DFT results

[SevenNet-0+D3(BJ) (machine-learned potential)] Ga2AlInSe6 (space group Cm): bulk elastic modulus = 35 GPa
[DFT-LDA] rhombohedral KLi₆IrO₆ (space group R3̄m, #166), point defect Ir_Li⁰, 28-atom cell: DOS near EF (about ±0.4 eV) = 0.350 states/eV per atom, spin polarization near EF = -16.96 %, net spin magnetic moment per cell = 1.625 Bohr magnetons, highest spin moment of any atom = 0.640 Bohr magnetons
[r2SCAN meta-GGA] monoclinic K₂Zn₃O₄ (space group C2/c, #15), point defect V_O⁰ (site 1 of 2), 36-atom cell: computed maximum gap around the Fermi energy = 2.014 eV, computed HOMO-LUMO gap = 2.014 eV
[DFT (PBEsol)] monoclinic Zn₄Ga₅Al₂(001) surface (space group C2/m, #12), 12.1 Å film: WF = 4.36 eV
[PBEsol+D3(BJ)] BaSrAu4 (space group P6/mmm), (11-20) surface, 7.1 Å film (remark: doubtful: it includes the strain energy of another functional's geometry): surface energy γ = 1.27 J m⁻²
[DFT (PBEsol)] tetragonal Y₃CuZn₂ (space group P4/mmm, #123): bulk elastic modulus = 70 GPa
[r2SCAN+SOC] monoclinic MgIrP(010) surface (space group P2₁/c, #14), 5.2 Å film (remark: doubtful: it includes the strain energy of another functional's geometry): surface energy γ = 1.43 J m⁻²
[DFT-LDA] cubic CmPd₃(111) surface (space group Pm3̄m, #221), 7.1 Å film (remark: not the ground state): WF = 4.35 eV
[r2SCAN meta-GGA] tetragonal LaRuGe₃ (space group I4mm, #107), point defect Si_Ge (5-fold site), 1 in 15: substitution energy = -0.04 eV
[TM] monoclinic NiCu₅Al₄ (space group Cm, #8), point defect V_Cu⁰ (next to 6 Al, 4 Cu and 2 Ni), 30-atom cell, from the pure elements (remark: doubtful: it includes the strain energy of another functional's geometry): formation energy E_f = 1.19 eV
[HSE06 hybrid DFT] monoclinic RhAu₃Cu₄(100) surface (space group C2/m, #12), 6.0 Å film (remark: doubtful): DOS near EF (about ±0.2 eV) = 0.221 states/eV per atom
[rMS-RPBEl] cubic Hf₆Ga₂N (space group Fm3̄m, #225): cell volume per atom = 18.2 A^3/atom